First-principles data

WSSe, 2D sheet, in-plane strain: +1.6%, biaxial by DFT (PBEsol) (remark: doubtful) → ionisation energy 5.80 eV
monoclinic W₂TiTa (P2/m) by r2SCAN+SOC → DOS within ~0.2 eV of E_F 1.053 states/eV per atom, average v_F 3.927 10⁵ m/s